Compound	Symmetry	Theory	Harmonic average of the effective mass of holes over crystal directions [m₀]
CaSbS3	R-3	r²SCAN+D3(BJ)	1.849